1. Zr2GeTiO8 (I-4, No. 82), on the lattice of Zr2GeSiO8: DFT-r2SCAN avg. NN distance r_NN 1.842 Å, average of the 4 shortest interatomic distances from the Ti site 1.829 Å
2. rock-salt CdO, +2.4% biaxial strain in the (001) plane, other dimensions held: DFT-r2SCAN avg. NN distance r_NN 2.353 Å, shortest O–neighbor distance in the first coordination shell 2.353 Å, distance from oxygen to the furthest atom in its first coordination sphere 2.409 Å
3. In2ScYN4 (R3m, No. 160), -3% uniaxial strain along [0001], other dimensions held: DFT-PBEsol avg. NN distance r_NN 2.287 Å, shortest Sc–neighbor distance in the first coordination shell 2.229 Å, distance from scandium to the furthest atom in its first coordination sphere 2.288 Å
4. VLiBeO4 (I-4, No. 82), +2.25% biaxial strain in the (100) plane, other dimensions held: DFT-r2SCAN avg. NN distance r_NN 1.712 Å, shortest Li–neighbor distance in the first coordination shell 2.084 Å, distance from lithium to the furthest atom in its first coordination sphere 2.087 Å
5. B2NP (P-4m2), +3% biaxial strain in the (110) plane, other dimensions held: DFT-r2SCAN avg. NN distance r_NN 1.787 Å, shortest B–neighbor distance in the first coordination shell 1.710 Å, distance from boron to the furthest atom in its first coordination sphere 1.921 Å
6. SnRh2Ba (R-3m, No. 166), +1.5% uniaxial strain along [0001], other dimensions held: DFT-r2SCAN avg. NN distance r_NN 2.798 Å, shortest Ba–neighbor distance in the first coordination shell 3.195 Å, distance from barium to the furthest atom in its first coordination sphere 3.195 Å
7. MnCu2SiSe4 (I-42m, No. 121), +1.6% biaxial strain in the (001) plane, other dimensions held: DFT-HSE06 avg. NN distance r_NN 2.386 Å, shortest Se–neighbor distance in the first coordination shell 2.308 Å, distance from selenium to the furthest atom in its first coordination sphere 2.618 Å
8. ZnCdTe2 (R3m, No. 160), +4.5% shear strain between [1-100] and [0001]: DFT-r2SCAN avg. NN distance r_NN 2.695 Å, shortest Te–neighbor distance in the first coordination shell 2.644 Å, distance from tellurium to the furthest atom in its first coordination sphere 2.828 Å
9. ScGaAl2N4 (R3m), +2.25% biaxial strain in the (0001) plane, other dimensions held: DFT-r2SCAN avg. NN distance r_NN 1.950 Å, shortest Sc–neighbor distance in the first coordination shell 2.052 Å, distance from scandium to the furthest atom in its first coordination sphere 2.144 Å
10. PtAl2BaSi (I4mm, No. 107), on the lattice of BaMg2PtSi: DFT-r2SCAN avg. NN distance r_NN 2.765 Å, average of the 4 shortest interatomic distances from the Al site 2.725 Å
11. wurtzite BAs, -4.5% uniaxial strain along [0001], other dimensions held: DFT-r2SCAN avg. NN distance r_NN 2.016 Å, shortest As–neighbor distance in the first coordination shell 2.016 Å, distance from arsenic to the furthest atom in its first coordination sphere 2.049 Å
12. Al2NiAu2Zr3Mg (Amm2, No. 38), on the lattice of MgZr3Ir2NiAl2: DFT-r2SCAN avg. NN distance r_NN 2.620 Å, average of the 9 shortest interatomic distances from the Au site 2.800 Å
13. Ga2InPSb2 (Cm, No. 8), on the lattice of InGa2AsSb2: DFT-r2SCAN avg. NN distance r_NN 2.540 Å, average of the 4 shortest interatomic distances from the P site 2.502 Å
14. CsTiO6Cl (P312), +2.4% biaxial strain in the (0001) plane, other dimensions held: DFT-r2SCAN avg. NN distance r_NN 1.876 Å, shortest Cl–neighbor distance in the first coordination shell 1.690 Å, distance from chlorine to the furthest atom in its first coordination sphere 1.690 Å
15. Sc2InGaN4 (Amm2), -3.6% uniaxial strain along [100], other dimensions held: DFT-r2SCAN avg. NN distance r_NN 2.017 Å, shortest N–neighbor distance in the first coordination shell 1.973 Å, distance from nitrogen to the furthest atom in its first coordination sphere 2.149 Å
16. Cu4P (I4/m, No. 87), on the lattice of Cu4As: DFT-PBEsol avg. NN distance r_NN 2.533 Å, average of the 12 shortest interatomic distances from the P site 2.593 Å
17. SrMg2AsBi (P3m1, No. 156), on the lattice of CaMg2AsBi: DFT-r2SCAN avg. NN distance r_NN 2.799 Å, average of the 12 shortest interatomic distances from the Sr site 3.526 Å
18. LiBGeO4 (I-4, No. 82), on the lattice of LiBSiO4: DFT-HSE06 avg. NN distance r_NN 1.567 Å, average of the 4 shortest interatomic distances from the Ge site 1.741 Å
19. SrAgAsO4 (Cmcm), on the lattice of CaAgAsO4: DFT-r2SCAN avg. NN distance r_NN 1.859 Å, average of the 6 shortest interatomic distances from the Sr site 2.404 Å
20. InLiSe2 (I-42d, No. 122), on the lattice of LiGaSe2: DFT-r2SCAN avg. NN distance r_NN 2.447 Å, average of the 4 shortest interatomic distances from the In site 2.546 Å
21. Zr2Se (P-3m1, No. 164), on the lattice of Zr2S: DFT-r2SCAN avg. NN distance r_NN 2.652 Å, average of the 6 shortest interatomic distances from the Se site 2.652 Å
22. RuVP (F-43m, No. 216), on the lattice of VRuAs: DFT-r2SCAN avg. NN distance r_NN 2.490 Å, average of the 4 shortest interatomic distances from the P site 2.490 Å
23. TaZrN2 (P-62m), on the lattice of TaNbN2: DFT-r2SCAN avg. NN distance r_NN 2.219 Å, average of the 6 shortest interatomic distances from the Zr site 2.234 Å
24. AgYS2 (Pmm2, No. 25), on the lattice of YAgSe2: DFT-r2SCAN avg. NN distance r_NN 2.674 Å, average distance from the S site to the atoms in its nearest-neighbour shell 2.810 Å